Crystal; Space group; System; Functional; Remark; Result
surface-hydroxylated (0001) α-Al₂O₃ (areal density of bridging OH = 15.3 nm⁻²); -; "surface O atom (bonded to H and 2 Al, and to Al of the adsorbate; 0.1 Å above the adsorbate-free surface's top heavy atom) beside the adsorbed product of the step O-H* + O-AlMeCl* → (O)2AlCl* + CH4 (earlier: AlMe2Cl monomer binds at O-H and loses Me as CH4), coverage 0.73 per nm²"; r2SCAN ΔSCF on r2SCAN+rVV10 geometries; "its lab check passed, but had no case like this; the product may have lower forms"; "O 1s BE (vs. E_vac of the adsorbate-free surface, one-point calibration to experiment) 537.29 eV; ΔBE(O 1s) vs. the substrate peak 3.05 eV; initial-state contribution to the O 1s core-level shift relative to the substrate peak 2.26 eV; ΔBE_final(O 1s) vs. substrate peak 0.79 eV"
Ni₂Si; Pnma; Cl-for-Ni substitution, the 4c Ni site whose nearest neighbor is Si at 2.29 Å; RPBE; not checked against measurements; "ΔEf relative to the most stable Cl site (Ni-rich limit set by E_f = 0 for a native defect) 2.43 eV; ΔEf relative to the most stable Cl site (Si-rich limit set by E_f = 0 for a native defect) 0.03 eV; defect formation energy relative to the lowest-energy Cl site, with chemical potentials halfway between their extremes 0.90 eV"
α-quartz SiO₂; P3₂21; O monovacancy adjacent to a Sn-for-Si substitution, charge +1, spin 1/2, about C1 symmetry, nucleus: O with 1 Si at 1.60 Å and 1 Sn at 1.94 Å, 1.94 Å from the atom with the most spin; r2SCAN on HSE06 geometries; "this charge is never the stable one; in a test radical the isotropic part was over 25% off the all-electron value"; "¹⁷O hyperfine coupling (Axx + Ayy + Azz)/3 -76.0 MHz; oxygen-17 anisotropic hyperfine constant b, defined by A∥ = a + 2b -13.1 MHz"
the reaction CHC(O)CHO* + O* → CHC(O)CO* + OH* on Cu(111); -; -; optB88-vdW//rev-vdW-DF2; the same calculation in rev-vdW-DF2 missed its lab check; activation energy relative to the separately adsorbed reactants 0.89 eV
AlN; P6₃mc; ordered alloy formed by replacing 1 out of every 8 Al atoms with B, wurtzite structure, neutral Al7BN8 cell of symmetry P3m1, in tension along [0001], other stresses relaxed; r2SCAN meta-GGA; past the peak, where the crystal may have given way; lateral strain normal to both the tensile axis and [2-1-10] at 9.1% elongation -1.4 %
reactant complex of the gas-phase reaction Ru(cyclo[CHCHCHCHN])(EtCp) + Si(NH2)4 → Ru(NHSi(NH2)3)(EtCp) + cyclo[CHCHCHCHNH]; -; "singlet; second reactant: a molecular model of an amino group; surface modeled: silicon nitride"; ωB97X-D3(BJ); -; "S − S(separated reactants) at 298 K and 1 bar -161.9 J/(mol K); sum of Hirshfeld charges on the atoms of the first reactant 0.03 e"
gaseous RuCl(CO); -; name: carbonylchlororuthenium; ωB97M-V//ωB97X-D3(BJ); a ground state's spin is unsure; "ΔE for cation relaxation from the neutral equilibrium structure -0.99 eV; energy of the relaxed anion relative to the anion at the neutral geometry -0.18 eV"
4H-SiC; P6₃mc; Ti interstitial defect, 4H polytype, charge 0, spin 1, about Cs symmetry, nucleus: C with 4 Si at 1.80 to 1.97 Å and 1 Ti at 2.14 Å, 2.14 Å from the atom with the most spin, mean of 2 alike; PBEsol on HSE06 geometries; the ground state is unsure; "isotropic ¹³C hyperfine coupling constant 0.65 MHz; dipolar part of the ¹³C hyperfine interaction, (A∥ − A_iso)/2 2.32 MHz; spin density integrated over the atom's Voronoi cell 0.084 electrons"
crystalline silicon (Fd-3m) with 7.7×10²⁰ cm⁻³ of thallium impurities occupying 1.56% of the lattice sites; -; periodic array of neutral dopants, at the undoped r2SCAN lattice, no spin-orbit coupling; HSE06 on r2SCAN geometries; "this method missed its lab check; the mass is rough, as the band is strongly mixed"; "hole optical effective mass 0.382 m₀; unscreened plasma frequency 1.67 eV"
am-Ga₂O₃; -; "O atom (bonded to 4 Ga; 3.25 Å from the defect) at an O vacancy (charge 0; the missing O was bonded to 3 Ga; nearest metals Ga at 1.7 Å, Ga at 1.9 Å, Ga at 3.1 Å, Ga at 3.2 Å and Ga at 3.7 Å)"; LAK on r2SCAN geometries; "such values missed their lab check; a learned potential made the glass; includes a lasting rearrangement of the glass"; ¹⁷O quadrupole coupling C_Q (eQV_zz/h) -2.72 MHz
zincblende GaAs; F-43m; P-for-Ga substitution, net spin 1 μB at charge +1 and 0 μB at charge 0, in a metastable form at charge 0; HSE06 hybrid DFT; the same atoms are lower as another defect; "ΔQ in the one-dimensional configuration coordinate diagram (+1/0) 2.00 amu^½ Å; largest shift in atomic position between the relaxed +1 and 0 charge states 0.08 angstrom"
ordered Hf₀.₅Zr₀.₅O₂; Pc; H interstitial defect adjacent to a W-for-Hf substitution, an ordered alloy, in its lowest form at each charge; HSE06 hybrid DFT; not checked against measurements; defect relaxation volume for q = 0 -2.1 Å^3